Computed values

formula & symmetry & case & method & result \\
\hline
triclinic ZnAl$_5$ & No. 2 & - & MS-B86bl & atomic volume 16.2 Å³/atom \\
CrSiTe3 & R-3 & +0.8% uniaxial strain along [1-100] & r2SCAN+D3(BJ) & mean lateral strain ε$_{lat}$ -0.209 % \\
trigonal Sn$_2$SiS$_3$Se$_3$ & No. 156 & - & rVV10 & formation enthalpy -0.33 eV atom⁻¹ \\
cubic ScZr$_3$C & No. 221 & - & r2SCAN & formation enthalpy -0.35 eV atom⁻¹ \\